[r2SCAN+rVV10] 5-layer WS2 slab with the stacking sequence AbA-CaC-AbA-CaC-AbA, sites lettered from the bottom, anions in capitals (remark: not checked against measurements): interlayer binding energy (per interface) = 22.31 meV/Å²